Computed values

When the band of the C-C stretch of CH3 bonded to C (mixed with the N-C stretch of CH2 bonded to C and N; the lower in wavenumber of 2 such; one mode per cell) at the reacting site before the step O-H* + (O)2Hf(NEtMe)2* → (O)3Hf(NEtMe)* + HNEtMe (earlier: Hf(NEtMe)4 binds at O-H and loses NEtMe as HNEtMe, then the grafted group loses NEtMe as HNEtMe to another O-H) on amorphous SiO2 surface with 4.1 OH groups per nm² (slab model with a cell area of 1.5 nm²) is calculated with r2SCAN+rVV10 (remark: not checked against measurements; one small patch, and a learned potential made the glass), the I_IR per cell (E ⊥ surface) is 0.6 km/mol. When the band of the rock of NH2 bonded to Hf (one mode per cell) at the reacting site before the step N-H* + N-Hf(NH2)3* → (N)2Hf(NH2)2* + NH3 (earlier: HfCl4 binds at N-H and loses Cl as HCl, then NH3 replaces the grafted group's Cl with NH2, releasing HCl (three times)) on β-Si3N4(0001) with surface densities of 6.0 nm⁻² for NH2 and 6.0 nm⁻² for NH (slab model with a cell area of 1.5 nm²) is calculated with DFT-PBEsol (remark: not checked against measurements; less sure, as it couples to atoms that were held), the I_IR per cell (E ⊥ surface) is 12 km/mol. When the band of the Al-C stretch of CH3 bonded to Al (one mode per cell) at the reacting site after the step SiMe3* → SiMe2* + Me* (earlier: SiMe3(NMe2) dissociates at its bond to NMe2) on pristine Al(111) slab (slab model with a cell area of 1.1 nm²) is calculated with rev-vdW-DF2 (remark: not checked against measurements; the product may have lower forms), the I_IR per cell (E ⊥ surface) is 2.4 km/mol. We ran DFT-PBEsol on the band of the bend of GeH bonded to three Ge (10 modes per cell) at the reacting site before the step Ge-H* + SiMe3(NMe2) → Ge-SiMe3* + HNMe2 on Ge(111), with one H on each top Ge atom (1.2 nm² cell) (remark: not checked against measurements) and found that its I_IR per cell (E ⊥ surface) is 0.0 km/mol. We ran rev-vdW-DF2 on the band of the rock of CH3 bonded to C (mixed with the twist of CH2 bonded to C and Zn; the 3rd highest in wavenumber of 4 such; 3 modes per cell) at the reacting site after the step ZnEt2 → ZnEt* + Et* on pristine Rh(111) slab (slab model with a cell area of 1.0 nm²) (remark: not checked against measurements; the product may have lower forms) and found that its I_IR per cell (E ⊥ surface) is 0.9 km/mol. When the band of the symmetric Ru-C stretch of CH3 bonded to three Ru (one mode per cell) at the reacting site after the step GaMe3 → GaMe2* + Me* on pristine Ru(0001) slab (slab model with a cell area of 1.0 nm²) is calculated with rev-vdW-DF2 (remark: not checked against measurements; the product may have lower forms), the I_IR per cell (E ⊥ surface) is 0.2 km/mol. We ran rev-vdW-DF2 on the band of the antisymmetric deformation of CH3 bonded to Sn (6 modes per cell) at the reacting site before the step O-SnMe3* + H2O → O-SnMe2(OH)* + CH4 (earlier: SnMe4 binds at O-H and loses Me as CH4) on amorphous InGaZnO4 with 6.9 OH per nm² (1.2 nm² cell) (remark: not checked against measurements; one small patch, and a learned potential made the glass) and found that its I_IR per cell (E ⊥ surface) is 7.2 km/mol. When the band of the symmetric Mo-N stretch of NH2 bonded to two Mo (one mode per cell) at the reacting site after the step NH3 → NH2* + H* (NH3 dissociates at a bond to H) on Mo(110) with a (2×1) half-layer of O in threefold hollows (slab model with a cell area of 1.1 nm²) is calculated with rev-vdW-DF2 (remark: not checked against measurements; the product may have lower forms), the I_IR per cell (E ⊥ surface) is 0.7 km/mol. We ran DFT-PBEsol on the band of the Si-N stretch of N bonded to two C and Si (mixed with the symmetric N-C stretch of CH3 bonded to N; one mode per cell) at the reacting site after the step HfCp(NMe2)3 → Hf(C5H5)(NMe2)2* + NMe2* on pristine Si(100) in the p(2×2) asymmetric-dimer structure (slab model with a cell area of 1.2 nm²) (remark: not checked against measurements; the product may have lower forms; rough, from few k-points) and found that its infrared band strength per cell, summed over the two in-plane axes is 13 km/mol. When the band of the Al-N stretch of NH2 bonded to Al (mixed with the motion of the slab's own bonds; rock of NH2 bonded to Al; 4 modes per cell) at the reacting site before the step N-H* + Hf(NMe2)4 → N-Hf(NMe2)3* + HNMe2 on (10-10) face of AlN whose topmost Al atoms each carry one NH2 and whose topmost N atoms each carry one H (slab model with a cell area of 0.9 nm²) is calculated with rev-vdW-DF2 (remark: not checked against measurements), the I_IR per cell (E ⊥ surface) is 9.7 km/mol. We ran rev-vdW-DF2 on the band of the antisymmetric Ga-N stretch of NH bonded to three Ga (11 modes per cell) on GaN(10-10), with one F on each top Ga and one H on each top N (slab model with a cell area of 1.0 nm²) (remark: not checked against measurements; less sure, as it couples to atoms that were held) and found that its I_IR per cell (E ⊥ surface) is 3.4 km/mol. We ran r2SCAN+rVV10 on the band of the bend of OH bonded to three La (the higher in wavenumber of 2 such; one mode per cell) at the reacting site before the step O-H* + SiMe3(NMe2) → O-SiMe3* + HNMe2 on hydroxylated hexagonal La2O3(0001), with 10.0 OH per nm² (1.2 nm² cell) (remark: not checked against measurements; one of several forms of this termination) and found that its I_IR per cell (E ⊥ surface) is 0.5 km/mol.